| crystal | space group | functional | ρ(300 K) [micro-ohm cm] |
|---|---|---|---|
| ordered NiGa0.5Al0.5 | P6_3/mmc, No. 194 | DFT (r2SCAN) | 6.9 |